DFT results

a-In–Ga–Zn–O with cation ratio In:Ga:Zn = 2:1:3, Ga atom (bonded to 5 O; 3.69 Å from the defect) at interstitial H (charge +1; as a hydroxyl; nearest metals Zn at 2.4 Å, Zn at 2.5 Å, In at 2.5 Å, Ga at 2.7 Å and In at 2.7 Å)
functional: HSE06 on r2SCAN geometries
remark: such values missed their lab check; a learned potential made the glass; includes a lasting rearrangement of the glass
⁷¹Ga C_Q: -13.1 MHz

amorphous In-Ga-Zn oxide (In:Ga:Zn = 1:2:1), Ga atom (with a share of the trapped electrons; neighbours O at 1.95, 2.01 and 2.14 Å; nearest metal Zn at 2.51 Å; 1.68 Å from the defect) at an O vacancy (charge 0; the missing O was bonded to 1 In, 1 Ga and 1 Zn; nearest metals Ga at 1.7 Å, Zn at 1.7 Å, In at 2.9 Å, Ga at 3.1 Å and Ga at 3.2 Å)
functional: HSE06 on r2SCAN geometries
remark: such values missed their lab check; a learned potential made the glass; includes a lasting rearrangement of the glass
⁷¹Ga C_Q: -35.0 MHz
η (EFG): 0.71

amorphous InGaZnO4 (a-InGaZnO4), Ga atom (neighbours O at 1.89, 1.91, 1.94 and 1.99 Å; H at 1.67 Å; nearest metal Ga at 2.88 Å; 1.67 Å from the defect) at interstitial H (charge -1; as H on metal; nearest metals Ga at 1.7 Å, Zn at 1.7 Å, Zn at 2.7 Å, Ga at 3.3 Å and Ga at 3.3 Å)
functional: HSE06 on r2SCAN geometries
remark: such values missed their lab check; a learned potential made the glass; usually not the lowest form at this charge; includes a lasting rearrangement of the glass
⁷¹Ga C_Q: 18.1 MHz
η (EFG): 0.35

amorphous ternary oxide containing indium and gallium in a mole ratio of 1 to 2, Ga atom (bonded to 4 O; to 5 O without the defect; 2.37 Å from the defect) at an O vacancy holding two H (charge 0; as two H on metals; the missing O was bonded to 3 Ga; nearest metals Ga at 1.9 Å, Ga at 2.3 Å, Ga at 2.4 Å, Ga at 2.9 Å and Ga at 3.0 Å)
functional: HSE06 on r2SCAN geometries
remark: such values missed their lab check; a learned potential made the glass
⁷¹Ga C_Q: 30.8 MHz

amorphous ternary oxide containing gallium and zinc in a mole ratio of 5 to 1, Ga atom (bonded to 5 O; 3.84 Å from the defect) at an O vacancy holding one H (charge +1; as H on metal; the missing O was bonded to 2 Ga and 1 Zn; nearest metals Ga at 1.6 Å, Zn at 2.3 Å, Ga at 2.8 Å, Ga at 2.8 Å and Ga at 3.2 Å)
functional: HSE06 on r2SCAN geometries
remark: such values missed their lab check; a learned potential made the glass
⁷¹Ga C_Q: -11.6 MHz

amorphous ternary oxide containing indium and gallium in a mole ratio of 1 to 1, Ga atom (bonded to 5 O at 1.84 to 2.18 Å), defect-free, quenched sample 8
functional: r2SCAN with semicore states
remark: such values missed their lab check; a learned potential made the glass
⁷¹Ga C_Q: 17.2 MHz

a-In–Ga–Zn–O with cation ratio In:Ga:Zn = 3:2:1, Ga atom (bonded to 4 O; 3.57 Å from the defect) at an O vacancy holding two H (charge +2; as one H on metal and a hydroxyl; the missing O was bonded to 2 In and 2 Ga; nearest metals Ga at 1.7 Å, In at 2.3 Å, In at 2.4 Å, Ga at 2.6 Å and In at 3.5 Å)
functional: r2SCAN
remark: such values missed their lab check; a learned potential made the glass
⁷¹Ga C_Q: 17.4 MHz
η (EFG): 0.18

amorphous Ga2O3 (a-Ga2O3), Ga atom (bonded to 4 O; 3.20 Å from the defect) at an O vacancy holding one H (charge -1; as H on metal; the missing O was bonded to 3 Ga; nearest metals Ga at 1.6 Å, Ga at 1.9 Å, Ga at 2.1 Å, Ga at 3.2 Å and Ga at 3.4 Å)
functional: HSE06 on r2SCAN geometries
remark: such values missed their lab check; a learned potential made the glass; metals trap two of the electrons
⁷¹Ga C_Q: 11.6 MHz

a-In–Ga–Zn–O with cation ratio In:Ga:Zn = 1:3:2, Ga atom (bonded to 4 O; 3.13 Å from the defect) at interstitial H (charge +1; as a hydroxyl; nearest metals Zn at 2.3 Å, Ga at 2.3 Å, Zn at 2.8 Å, Ga at 2.9 Å and Ga at 3.0 Å)
functional: r2SCAN
remark: such values missed their lab check; a learned potential made the glass; includes a lasting rearrangement of the glass
⁷¹Ga C_Q: 24.7 MHz
η (EFG): 0.64

amorphous ternary oxide containing gallium and zinc in a mole ratio of 1 to 2, Ga atom (bonded to 4 O; 3.13 Å from the defect) at interstitial H (charge -1; as H on metal; nearest metals Zn at 1.7 Å, Zn at 1.7 Å, Zn at 2.6 Å, Ga at 2.7 Å and Zn at 2.7 Å)
functional: LAK on r2SCAN geometries
remark: such values missed their lab check; a learned potential made the glass; usually not the lowest form at this charge
⁷¹Ga C_Q: 25.2 MHz

amorphous ternary oxide containing gallium and zinc in a mole ratio of 2 to 1, Ga atom (with a share of the trapped electrons; neighbours O at 1.85, 1.88 and 1.90 Å; nearest metal Zn at 2.49 Å; 4.39 Å from the defect) at interstitial H (charge -1; as a hydroxyl; nearest metals Ga at 2.3 Å, Zn at 2.4 Å, Ga at 2.5 Å, Ga at 2.5 Å and Zn at 2.7 Å)
functional: LAK on r2SCAN geometries
remark: such values missed their lab check; a learned potential made the glass; metals trap two of the electrons; includes a lasting rearrangement of the glass
⁷¹Ga C_Q: -12.9 MHz
η (EFG): 0.74

a-In–Ga–Zn–O with cation ratio In:Ga:Zn = 5:1:3, Ga atom (bonded to 4 O; 3.33 Å from the defect) at interstitial H (charge -1; as H on metal; nearest metals Zn at 1.7 Å, In at 1.9 Å, Zn at 2.6 Å, In at 3.2 Å and In at 3.3 Å)
functional: HSE06 on r2SCAN geometries
remark: such values missed their lab check; a learned potential made the glass; usually not the lowest form at this charge; includes a lasting rearrangement of the glass; the sign means little, as η is near 1
⁷¹Ga C_Q: 10.3 MHz

a-In–Ga–Zn–O with cation ratio In:Ga:Zn = 1:4:1, Ga atom (bonded to 4 O; 3.58 Å from the defect) at an O vacancy (charge +2; the missing O was bonded to 2 Ga and 1 Zn; nearest metals Ga at 2.1 Å, Ga at 2.4 Å, Ga at 2.8 Å, Ga at 3.0 Å and Zn at 3.2 Å)
functional: LAK on r2SCAN geometries
remark: such values missed their lab check; a learned potential made the glass
⁷¹Ga C_Q: 17.2 MHz

amorphous ternary oxide containing indium and gallium in a mole ratio of 2 to 1, Ga atom (bonded to 6 O; 3.48 Å from the defect) at an O vacancy holding one H (charge -1; as H on metal; the missing O was bonded to 2 In and 1 Ga; nearest metals Ga at 1.9 Å, In at 2.1 Å, In at 2.3 Å, In at 3.2 Å and Ga at 3.3 Å)
functional: r2SCAN
remark: such values missed their lab check; a learned potential made the glass; metals trap two of the electrons, and in HSE06 such forms are almost never as stable as charge +1
⁷¹Ga C_Q: 26.8 MHz
η (EFG): 0.54

amorphous ternary oxide containing gallium and zinc in a mole ratio of 1 to 5, Ga atom (bonded to 4 O; 2.34 Å from the defect) at interstitial H (charge -1; as a hydroxyl; nearest metals Ga at 2.3 Å, Zn at 2.6 Å, Zn at 2.7 Å, Ga at 2.7 Å and Ga at 3.4 Å)
functional: LAK on r2SCAN geometries
remark: such values missed their lab check; a learned potential made the glass; metals trap two of the electrons, and in HSE06 such forms are almost never as stable as charge +1
⁷¹Ga C_Q: -13.4 MHz

amorphous ternary oxide containing indium and gallium in a mole ratio of 1 to 5, Ga atom (bonded to 4 O; 3.44 Å from the defect) at an O vacancy holding one H (charge +1; as H on metal; the missing O was bonded to 3 Ga; nearest metals Ga at 1.7 Å, Ga at 2.1 Å, Ga at 2.2 Å, Ga at 3.4 Å and Ga at 3.6 Å)
functional: LAK on r2SCAN geometries
remark: such values missed their lab check; a learned potential made the glass; the structure isn't a minimum in HSE06
⁷¹Ga C_Q: 18.6 MHz

a-In–Ga–Zn–O with cation ratio In:Ga:Zn = 2:3:1, Ga atom (bonded to 5 O; 3.21 Å from the defect) at an O vacancy holding two H (charge 0; as two H on metals; the missing O was bonded to 1 In and 2 Ga; nearest metals Ga at 1.8 Å, In at 2.2 Å, Ga at 2.4 Å, Ga at 3.4 Å and Ga at 3.8 Å)
functional: LAK on r2SCAN geometries
remark: such values missed their lab check; a learned potential made the glass
⁷¹Ga C_Q: 18.0 MHz

amorphous Ga-Zn oxide (Ga:Zn = 1:1), Ga atom (bonded to 5 O; to 4 O without the defect; 2.44 Å from the defect) at interstitial H (charge +1; as a hydroxyl; nearest metals Ga at 2.4 Å, Zn at 2.7 Å, Ga at 2.8 Å, Zn at 2.8 Å and Ga at 3.4 Å)
functional: r2SCAN
remark: such values missed their lab check; a learned potential made the glass
⁷¹Ga C_Q: 19.3 MHz
η (EFG): 0.62

a-In–Ga–Zn–O with cation ratio In:Ga:Zn = 1:1:2, Ga atom (with a share of the trapped electrons; neighbours O at 1.87, 1.90 and 1.90 Å; nearest metal Zn at 2.42 Å; 1.63 Å from the defect) at an O vacancy with one H 3.4 Å away (charge -1; as H on metal; the missing O was bonded to 1 Ga and 3 Zn; the metals nearest to the vacant site are Zn at 1.5 Å, Ga at 1.6 Å, Zn at 2.8 Å, Zn at 3.3 Å and Zn at 3.4 Å)
functional: LAK on r2SCAN geometries
remark: such values missed their lab check; a learned potential made the glass; metals trap two of the electrons, and in HSE06 such forms are almost never as stable as charge +1
⁷¹Ga C_Q: -20.7 MHz
η (EFG): 0.64

amorphous In-Ga-Zn oxide (In:Ga:Zn = 4:1:1), Ga atom (bonded to 4 O; 3.53 Å from the defect) at interstitial H (charge -1; as H on metal; nearest metals In at 1.9 Å, In at 2.0 Å, In at 2.7 Å, In at 2.9 Å and In at 3.5 Å)
functional: r2SCAN
remark: such values missed their lab check; a learned potential made the glass; usually not the lowest form at this charge
⁷¹Ga C_Q: 9.8 MHz
η (EFG): 0.51

amorphous In-Ga-Zn oxide (In:Ga:Zn = 1:3:6), Ga atom (bonded to 4 O at 1.77 to 1.88 Å), defect-free, quenched sample 6
functional: r2SCAN with semicore states
remark: such values missed their lab check; a learned potential made the glass; the sign means little, as η is near 1
⁷¹Ga C_Q: -17.7 MHz

a-In–Ga–Zn–O with cation ratio In:Ga:Zn = 2:1:1, Ga atom (bonded to 4 O at 1.86 to 1.92 Å), defect-free, quenched sample 8
functional: LAK on r2SCAN geometries
remark: such values missed their lab check; a learned potential made the glass
⁷¹Ga C_Q: 14.8 MHz

a-In–Ga–Zn–O with cation ratio In:Ga:Zn = 3:1:2, Ga atom (bonded to 4 O; 3.92 Å from the defect) at an O vacancy (charge 0; the missing O was bonded to 3 In; nearest metals In at 1.9 Å, In at 1.9 Å, In at 2.3 Å, Zn at 3.5 Å and Zn at 3.5 Å)
functional: HSE06 on r2SCAN geometries
remark: such values missed their lab check; a learned potential made the glass
⁷¹Ga C_Q: 10.2 MHz